Simulation summary

ordered Hf$_{0.5}$Zr$_{0.5}$O$_{2}$ (space group Pc), Pt$_\text{Hf}$, polar orthorhombic phase, Hf and Zr in alternate (001) planes, charge -1, spin 1/2, about C1 symmetry, nucleus: O with 1 Hf at 2.03 Å and 2 Zr at 2.03 to 2.13 Å, 2.81 Å from the atom with the most spin | r2SCAN on HSE06 geometries (remark: in a test radical the isotropic part was over 25% off the all-electron value) | isotropic ¹⁷O HFCC: -16.7 MHz | electron–nuclear dipolar coupling constant T for ¹⁷O (A∥ = A$_{iso}$ + 2T): -3.02 MHz
HfO2 (space group Pca21), Y on Hf's site next to Zr on Hf's site, charge +1, spin 1, about C1 symmetry, nucleus: O with 2 Hf at 2.02 to 2.12 Å and 1 Y at 2.42 Å, 2.34 Å from the atom with the most spin | DFT-HSE06 (remark: the electron may be partly the host's own) | isotropic ¹⁷O HFCC: -21.1 MHz | electron–nuclear dipolar coupling constant T for ¹⁷O (A∥ = A$_{iso}$ + 2T): -29.4 MHz | electric quadrupole interaction constant eQV_zz/h of O-17: -6.05 MHz | asymmetry parameter of the electric-field-gradient (EFG) tensor: 0.48 | spin density integrated over the atom's Voronoi cell: 0.367 electrons | l = 0 projected spin population in the atom's PAW sphere: 0.008 electrons
alpha-alumina (space group R$\bar{3}$c), C$_\text{O}$-C$_\text{O}$ complex, charge -1, spin 1/2, about C1 symmetry, nucleus: O with 4 Al at 1.87 to 1.93 Å, 2.81 Å from the atom with the most spin | PBEsol on HSE06 geometries | isotropic ¹⁷O HFCC: -10.9 MHz | electron–nuclear dipolar coupling constant T for ¹⁷O (A∥ = A$_{iso}$ + 2T): -2.75 MHz | electric quadrupole interaction constant eQV_zz/h of O-17: 2.05 MHz | spin density integrated over the atom's Voronoi cell: 0.018 electrons
monoclinic zirconia, La$_\text{Zr}$-Ti$_\text{Zr}$ complex, charge -2, spin 1/2, about C1 symmetry, nucleus: O with 2 Zr at 2.03 to 2.06 Å and 1 Ti at 2.10 Å, 2.1 Å from the atom with the most spin | r2SCAN on HSE06 geometries (remark: in a test radical the isotropic part was over 25% off the all-electron value) | isotropic ¹⁷O HFCC: 0.59 MHz | electron–nuclear dipolar coupling constant T for ¹⁷O (A∥ = A$_{iso}$ + 2T): -1.32 MHz
low quartz (silica), Zr$_\text{Si}$-Na$_\text{i}$ complex, charge 0, spin 1/2, about C1 symmetry, nucleus: O with 1 Si at 1.58 Å and 1 Zr at 1.98 Å, 1.98 Å from the atom with the most spin | r2SCAN on HSE06 geometries (remark: this charge is never the stable one; in a test radical the isotropic part was over 25% off the all-electron value) | isotropic ¹⁷O HFCC: 1.01 MHz | electron–nuclear dipolar coupling constant T for ¹⁷O (A∥ = A$_{iso}$ + 2T): -3.04 MHz
beta-Ga2O3 (space group C2/m), F on O's site next to Li on Ga's site, charge +2, spin 3/2, on the Ga site with 4 O at a mean 1.84 Å and the O site with 4 Ga at a mean 2.01 Å, about Cs symmetry, nucleus: O with 3 Ga at 1.86 to 1.97 Å, 4.91 Å from the atom with the most spin, mean of 2 alike | PBEsol on HSE06 geometries (remark: the ground state is unsure) | isotropic ¹⁷O HFCC: -9.72 MHz | electron–nuclear dipolar coupling constant T for ¹⁷O (A∥ = A$_{iso}$ + 2T): -10.5 MHz | electric quadrupole interaction constant eQV_zz/h of O-17: 2.33 MHz | spin density integrated over the atom's Voronoi cell: 0.194 electrons
zinc oxide, Ag$_\text{Zn}$-N$_\text{O}$ complex, charge +3, spin 1/2, about Cs symmetry, nucleus: O with 3 Zn at 1.93 to 2.02 Å and 1 Ag at 2.00 Å, 3.11 Å from the atom with the most spin, mean of 2 alike | DFT-HSE06 | isotropic ¹⁷O HFCC: 2.82 MHz | electron–nuclear dipolar coupling constant T for ¹⁷O (A∥ = A$_{iso}$ + 2T): 7.47 MHz | electric quadrupole interaction constant eQV_zz/h of O-17: -2.66 MHz | asymmetry parameter of the electric-field-gradient (EFG) tensor: 0.08 | spin density integrated over the atom's Voronoi cell: -0.045 electrons | l = 0 projected spin population in the atom's PAW sphere: -0.001 electrons
tetragonal germanium dioxide, Zn$_\text{Ge}$, charge 0, spin 1, about Cs symmetry, nucleus: O with 3 Ge at 1.89 to 1.90 Å, 2.63 Å from the atom with the most spin, mean of 2 alike | r2SCAN on HSE06 geometries (remark: in a test radical the isotropic part was over 25% off the all-electron value) | isotropic ¹⁷O HFCC: -1.18 MHz | electron–nuclear dipolar coupling constant T for ¹⁷O (A∥ = A$_{iso}$ + 2T): -3.48 MHz